{"compound": "TiNb₂Mo₂N₅", "space_group": "P3m1, #156", "method": "DFT (r2SCAN)", "lattice constant a [Å]": 2.906, "lattice constant c [Å]": 14.10, "density [g/cm³]": 7.982, "mean distance to the nearest neighbour [Å]": 2.175}